We ran r²SCAN on SrCu2O3 in Cmmm (-1.5% uniaxial strain along [001]) and found that its maximum first-shell Cu–neighbour separation r_max is 1.968 Å and its strain averaged over the two transverse directions is 0.133 %. When Pd6CuAuIn2 in #2 (under biaxial strain of -1.6% in the (001) plane) is calculated with r²SCAN, the maximum first-shell Cu–neighbour separation r_max is 2.962 Å and the perpendicular strain ε⊥ along the (001) normal is 1.437 %. When Ir3Fe3Cu2 in #65 (under biaxial strain of -3.6% in the (001) plane) is calculated with GGA-PBEsol, the maximum first-shell Cu–neighbour separation r_max is 2.653 Å and the perpendicular strain ε⊥ along the (001) normal is 4.061 %. When In2Cu2Hf2Se5S in #6 (-3% strain applied along the [100] axis) is calculated with r²SCAN, the maximum first-shell Cu–neighbour separation r_max is 2.697 Å and the strain averaged over the two transverse directions is 1.156 %. We ran GGA-PBEsol on CuAg3V4O12 in #71 (under biaxial strain of -1.5% in the (001) plane) and found that its maximum first-shell Cu–neighbour separation r_max is 1.975 Å and its perpendicular strain ε⊥ along the (001) normal is 1.490 %. When Ca2Cu3PdGe2P2 in #5 (under biaxial strain of +2.4% in the (001) plane) is calculated with r²SCAN, the maximum first-shell Cu–neighbour separation r_max is 2.485 Å and the perpendicular strain ε⊥ along the (001) normal is -2.101 %. We ran GGA-PBEsol on MnCu3Fe6Al6 in C2 (-0.5% biaxial strain in the (010) plane) and found that its maximum first-shell Cu–neighbour separation r_max is 2.951 Å and its perpendicular strain ε⊥ along the (010) normal is 0.273 %. When Sr2Cu3O5 in #65 (-1.6% strain applied along the [100] axis) is calculated with r²SCAN, the maximum first-shell Cu–neighbour separation r_max is 1.994 Å and the strain averaged over the two transverse directions is 0.552 %.